DFT results

Formula; Case; Theory; Remark; Result
free-standing (110) slab of tetragonal (P42/nmc) Hf0.5Zr0.5O2 with 4 cation layers; indexed on a 3.6 × 3.6 × 5.2 Å cell, Hf and Zr in alternate planes, in-plane lattice relaxed, with areas as cut, bare, held to its symmetry; r2SCAN+rVV10; "not checked against measurements; keeps its phase only while its symmetry is held; the k-mesh can miss a band edge"; depth of the bulk conduction band minimum below the mean vacuum level of the two faces 3.57 eV
the reaction TiHN* → TiH* + N* on N/Ti-terminated TiN(100); -; harmonic transition-state theory on optB88-vdW//rev-vdW-DF2; "the same calculation in rev-vdW-DF2 missed its lab check on barriers; the saddle has no imaginary mode on a rigid slab"; "log10 k_f(200 °C) in s⁻¹ -22.1; log10 k_f(300 °C) in s⁻¹ -16.1; log10 k_f(400 °C) in s⁻¹ -11.8; log10 of the backward rate constant in site⁻¹ s⁻¹ at 300 °C and unit coverages 11.3"